Calculated properties

PET-MAD (a learned potential) run on W Σ7(123) GB with an interstitial F atom at site 1 (2× supercell) finished: segregation energy per defect = -3.37 eV, grain boundary excess volume = 0.442 Å
PET-MAD (a learned potential) run on Σ13(510) grain boundary in tungsten with one silicon atom occupying interstice 1 and another replacing the host atom at the compressed site finished: segregation energy per defect = -1.41 eV, grain boundary excess volume = 1.05 Å
PET-MAD (a learned potential) run on a Σ7 twist (0001) grain boundary in Ru with its roomy atom taken out and its tight atom taken out finished: segregation energy per defect = -0.621 eV, boundary energy γ = 2.27 J/m², grain boundary excess volume = 0.513 Å
PET-MAD (a learned potential) run on Σ3(112) grain boundary in Ir with C at interstitial site 1 finished: segregation energy per defect = -0.777 eV, boundary energy γ = 0.157 J/m², grain boundary excess volume = 0.535 Å
PET-MAD (a learned potential) run on Σ7(123) grain boundary in Cu with C at interstitial site 2 finished: segregation energy per defect = -0.651 eV, boundary energy γ = 0.488 J/m², grain boundary excess volume = 0.367 Å
PET-MAD (a learned potential) run on Σ5(210) Ir grain boundary with H at interstitial sites 1 and 2 (2-fold supercell) finished: segregation energy per defect = -0.706 eV, grain boundary excess volume = 0.474 Å
r2SCAN (VASP, on a learned potential's structure, mesh ang: 32) run on Σ = 11 (113) CSL boundary in copper modeled in a 2-fold cell with one O atom in void 1 and another in void 2 finished: segregation energy per defect = -0.75 eV, boundary energy γ = -0.767 J/m²
LDA (Quantum ESPRESSO, on a learned potential's structure) run on P-doped Cu Σ11(332) GB (interstitial site 1) finished: segregation energy per defect = -0.228 eV, boundary energy γ = 0.778 J/m²
PET-MAD (a learned potential) run on S-doped Ru (112̄1) GB (substitutional, loose site, 2× cell) finished: segregation energy per defect = -1.07 eV, boundary energy γ = 0.276 J/m², grain boundary excess volume = 0.331 Å
PET-MAD (a learned potential) run on Σ3(112) boundary in rhodium with one atom removed from the tightest site per 6-fold cell finished: segregation energy per defect = -0.0612 eV, boundary energy γ = 1.15 J/m², grain boundary excess volume = 0.285 Å
PET-MAD (a learned potential) run on 2-fold supercell of the Σ5(310) molybdenum grain boundary with one atom removed from the most open site finished: segregation energy per defect = -0.964 eV, boundary energy γ = 2.50 J/m², grain boundary excess volume = 0.334 Å
PET-MAD (a learned potential) run on (101̄1) grain boundary in ruthenium with fluorine replacing the host atom at the more open site finished: segregation energy per defect = -1.31 eV, grain boundary excess volume = 1.05 Å
PET-MAD (a learned potential) run on Mo Σ13(510) GB + O_i (site 1) + C_i (site 3) finished: segregation energy per defect = -1.45 eV, boundary energy γ = -0.15 J/m², grain boundary excess volume = 0.680 Å
r2SCAN (our DFT code, on a learned potential's structure, mesh ang: 32) run on 2-fold supercell of the (100) twist grain boundary (Σ = 5, second form) in copper with a monovacancy on the small-volume site finished: segregation energy per defect = -0.248 eV, boundary energy γ = 1.29 J/m²
PET-MAD (a learned potential) run on a Σ5(210) grain boundary in Ir with Cl in hole 1 finished: segregation energy per defect = -2.05 eV, grain boundary excess volume = 3.19 Å
PET-MAD (a learned potential) run on Σ13(510) molybdenum grain boundary decorated with carbon interstitially in voids 2 and 3 and substitutionally at the compressed site finished: segregation energy per defect = -1.55 eV, boundary energy γ = -1.25 J/m², grain boundary excess volume = 0.699 Å
r2SCAN (VASP, on a learned potential's structure, coarse mesh) run on Rh Σ11(113) GB + P_Rh at the loose site finished: segregation energy per defect = -0.882 eV, boundary energy γ = -0.687 J/m²
PET-MAD (a learned potential) run on Σ5(310) grain boundary in copper with sulfur segregated to interstitial site 2 finished: segregation energy per defect = -0.665 eV, grain boundary excess volume = 1.06 Å
PET-MAD (a learned potential) run on Ru (101̄1) GB with C at both interstitial site 3 and the large-volume substitutional site finished: segregation energy per defect = -0.323 eV, boundary energy γ = -0.387 J/m², grain boundary excess volume = 1.19 Å
PET-MAD (a learned potential) run on Σ3(111) boundary in iridium with one atom removed from the tightest site per 6-fold cell finished: segregation energy per defect = -0.0970 eV, boundary energy γ = 0.726 J/m², grain boundary excess volume = 0.272 Å
r2SCAN (our DFT code, on a learned potential's structure, mesh ang: 32) run on Ru (202̄3) GB co-doped with O (interstitial positions 1 and 2) and S (small-volume substitutional position) finished: segregation energy per defect = -1.95 eV, boundary energy γ = -1.26 J/m²
r2SCAN (our DFT code, relaxing) run on S-doped Mo Σ3(110) twist GB (dopant on the small-volume substitutional site) finished: segregation energy per defect = -0.949 eV, grain boundary excess volume = 0.693 Å, RA = 0.9912 fΩ m²
r2SCAN (VASP, on a learned potential's structure, coarse mesh) run on a Σ3(111) grain boundary in W with H in hole 1 finished: segregation energy per defect = -0.995 eV, boundary energy γ = 1.77 J/m²
r²SCAN run on Σ5(210) grain boundary in rhodium with boron segregated to interstitial site 1 finished: segregation energy per defect = -1.13 eV, boundary energy γ = 0.356 J/m², grain boundary excess volume = 0.542 Å, RA = 0.3778 fΩ m²
PET-MAD (a learned potential) run on a Σ11(113) grain boundary in Cu with H in hole 2 and B for its roomy atom finished: segregation energy per defect = -0.356 eV, boundary energy γ = -0.732 J/m², grain boundary excess volume = 0.759 Å
PET-MAD (a learned potential) run on a (10-11) grain boundary in Ru with C in hole 1 and O for its tight atom finished: segregation energy per defect = -0.627 eV, boundary energy γ = -1.12 J/m², grain boundary excess volume = 1.11 Å
r2SCAN (our DFT code) run on a Σ5(310) grain boundary in Co with S in hole 1 and B in hole 3 finished: segregation energy per defect = -1.89 eV, boundary energy γ = -1.67 J/m²
LDA (Quantum ESPRESSO, on a learned potential's structure, mesh ang: 48) run on Σ3(111) grain boundary in Rh with H at interstitial site 1 finished: segregation energy per defect = -0.0310 eV, boundary energy γ = 0.0107 J/m²
PET-MAD (a learned potential) run on O-substituted (101̄2) grain boundary of Ru (small-volume site) finished: segregation energy per defect = -1.67 eV, boundary energy γ = -0.822 J/m², grain boundary excess volume = 0.537 Å
PET-MAD (a learned potential) run on Σ3 twist (110) grain boundary in Mo with O in hole 2 and its roomy atom taken out, in a 3-fold cell finished: segregation energy per defect = -0.9 eV, boundary energy γ = 0.899 J/m², grain boundary excess volume = 0.299 Å
PET-MAD (a learned potential) run on W Σ5(310) GB with interstitial S (site 1) in a 4× supercell finished: segregation energy per defect = -3.35 eV, grain boundary excess volume = 0.433 Å
PET-MAD (a learned potential) run on a Σ5(310) grain boundary in W with B in hole 1 finished: segregation energy per defect = -4.06 eV, boundary energy γ = -1.94 J/m², grain boundary excess volume = 0.467 Å